Q: What does rSCAN give for hexagonal Sc₃O in P6₃22 (+1.5% (0001) biaxial strain, out-of-plane dimension fixed)?
A: The density of states N(E) averaged over approximately EF ± 0.2 eV is 1.267 states/eV per atom.

Q: What does BEEF-vdW give for orthorhombic NiCu₂Al₄ in Cmmm (using the IrCu₂Al₄ cell parameters)?
A: The Debye characteristic temperature from elastic data is 490.7 K.